First-principles data

Q: What does r2SCAN+rVV10 give for triclinic C11H15Cl2NO6 (P-1)?
A: The n-type DOS effective mass is 27 m₀, the electron effective density of states (Nc) at room temperature is 3.4e+21 per cm³, the ΔE to next CB is 0.00 eV, the hole mass is 5.7 m₀, the valence-band density-of-states effective mass is 6.1 m₀ and the hole effective density of states (Nv) at room temperature is 3.8e+20 per cm³.

Q: What does r2SCAN+rVV10 give for cubic Cs2TlPCl6 (Fm-3m)?
A: The n-type DOS effective mass is 1.2 m₀, the electron effective density of states (Nc) at room temperature is 3.4e+19 per cm³, the ΔE to next CB is 0.00 eV, the hole mass is 0.12 m₀, the valence-band density-of-states effective mass is 0.12 m₀ and the hole effective density of states (Nv) at room temperature is 1e+18 per cm³.

Q: What does r2SCAN+rVV10 give for triclinic C14H7ClN4O5 (P-1)?
A: The n-type DOS effective mass is 9.8 m₀, the electron effective density of states (Nc) at room temperature is 7.8e+20 per cm³, the ΔE to next CB is 0.00 eV, the hole mass is 20 m₀, the valence-band density-of-states effective mass is 11 m₀ and the hole effective density of states (Nv) at room temperature is 8.6e+20 per cm³.

Task: estimate the r2SCAN+rVV10 result for monoclinic K2PmBiSe4 (P2/m).
Answer: n-type DOS effective mass 0.69 m₀, electron effective density of states (Nc) at room temperature 1.4e+19 per cm³, ΔE to next CB 0.45 eV, hole mass 1.1 m₀, valence-band density-of-states effective mass 3.3 m₀ and hole effective density of states (Nv) at room temperature 1.5e+20 per cm³

Q: What does r2SCAN+U give for Ca2CoSbO6 (P21/m)?
A: The n-type DOS effective mass is 20 m₀, the electron effective density of states (Nc) at room temperature is 2.2e+21 per cm³, the CB1–CB2 separation within the CBM spin channel is 0.00 eV, the hole mass is 2.3 m₀, the valence-band density-of-states effective mass is 7.5 m₀ and the hole effective density of states (Nv) at room temperature is 5.2e+20 per cm³.

Task: estimate the r2SCAN+U+rVV10 result for trigonal Cs2LiVCl6 (P-3m1).
Answer: n-type DOS effective mass 23 m₀, electron effective density of states (Nc) at room temperature 2.8e+21 per cm³, CB1–CB2 separation within the CBM spin channel 1.18 eV, valence-band density-of-states effective mass 19 m₀, hole effective density of states (Nv) at room temperature 2.1e+21 per cm³ and VB1–VB2 splitting in the spin channel of the VBM 0.02 eV

Task: estimate the r2SCAN meta-GGA result for SrAgCuSe2 (C2/m).
Answer: n-type DOS effective mass 0.17 m₀, electron effective density of states (Nc) at room temperature 1.8e+18 per cm³, ΔE to next CB 0.29 eV, hole mass 0.50 m₀, valence-band density-of-states effective mass 1.7 m₀ and hole effective density of states (Nv) at room temperature 5.4e+19 per cm³

Q: What does r2SCAN+rVV10 give for C9H8BrNO2 (P-1)?
A: The n-type DOS effective mass is 8.2 m₀, the electron effective density of states (Nc) at room temperature is 5.9e+20 per cm³, the ΔE to next CB is 0.12 eV, the hole mass is 1.9 m₀, the valence-band density-of-states effective mass is 3.1 m₀ and the hole effective density of states (Nv) at room temperature is 1.4e+20 per cm³.

Q: What does r2SCAN+U give for triclinic Ba2MgMo4O10(SeO3)4 (P1)?
A: The n-type DOS effective mass is 9.1 m₀, the electron effective density of states (Nc) at room temperature is 6.9e+20 per cm³, the CB1–CB2 separation within the CBM spin channel is 0.19 eV, the separation between the spin-up and spin-down conduction band minima is 0.20 eV, the valence-band density-of-states effective mass is 12 m₀ and the hole effective density of states (Nv) at room temperature is 1.1e+21 per cm³.

Q: What does r2SCAN meta-GGA give for BaAgScS3 (P21/m)?
A: The n-type DOS effective mass is 0.74 m₀, the electron effective density of states (Nc) at room temperature is 1.6e+19 per cm³, the ΔE to next CB is 0.33 eV, the hole mass is 0.89 m₀, the valence-band density-of-states effective mass is 1.2 m₀ and the hole effective density of states (Nv) at room temperature is 3.2e+19 per cm³.

Task: estimate the r2SCAN meta-GGA result for CuAu-ordered CuAlS2.
Answer: n-type DOS effective mass 0.27 m₀, electron effective density of states (Nc) at room temperature 3.5e+18 per cm³, ΔE to next CB 0.34 eV, hole mass 1.2 m₀, valence-band density-of-states effective mass 2.1 m₀ and hole effective density of states (Nv) at room temperature 7.8e+19 per cm³
Experiment gives CuAlS2 (I-42d) a hole mass of 1.1 m_e (single crystal, heavy holes, topmost valence band V1, from exciton translation mass 1.0-1.3, exciton reflectivity analysis).

Task: estimate the r2SCAN+U+rVV10 result for monoclinic RbCoScCl6 (C2).
Answer: n-type DOS effective mass 9.7 m₀, electron effective density of states (Nc) at room temperature 7.6e+20 per cm³, CB1–CB2 separation within the CBM spin channel 0.49 eV, separation between the spin-up and spin-down conduction band minima 0.61 eV, hole mass 7.2 m₀ and valence-band density-of-states effective mass 5.7 m₀

Task: estimate the r2SCAN+rVV10 result for TlUSeS2 (Pmmn).
Answer: n-type DOS effective mass 2.4 m₀, electron effective density of states (Nc) at room temperature 9.1e+19 per cm³, CB1–CB2 separation within the CBM spin channel 0.00 eV, separation between the spin-up and spin-down conduction band minima 0.87 eV, hole mass 0.85 m₀ and valence-band density-of-states effective mass 2.7 m₀

Task: estimate the r2SCAN+U result for monoclinic Na3Y2MnO6 (C2/m).
Answer: n-type DOS effective mass 3.5 m₀, electron effective density of states (Nc) at room temperature 1.7e+20 per cm³, CB1–CB2 separation within the CBM spin channel 3.01 eV, separation between the spin-up and spin-down conduction band minima 1.96 eV, hole mass 5.2 m₀ and valence-band density-of-states effective mass 4.5 m₀

Q: What does r2SCAN+rVV10 give for orthorhombic FrGd2CuS4 (Cmcm)?
A: The n-type DOS effective mass is 0.93 m₀, the electron effective density of states (Nc) at room temperature is 2.2e+19 per cm³, the CB1–CB2 separation within the CBM spin channel is 0.00 eV, the hole mass is 2.1 m₀, the valence-band density-of-states effective mass is 3.2 m₀ and the hole effective density of states (Nv) at room temperature is 1.5e+20 per cm³.

Task: estimate the r2SCAN meta-GGA result for hexagonal SiO2 (P6_522).
Answer: n-type DOS effective mass 0.63 m₀, electron effective density of states (Nc) at room temperature 1.2e+19 per cm³, ΔE to next CB 2.42 eV, hole mass 12 m₀, valence-band density-of-states effective mass 20 m₀ and hole effective density of states (Nv) at room temperature 2.2e+21 per cm³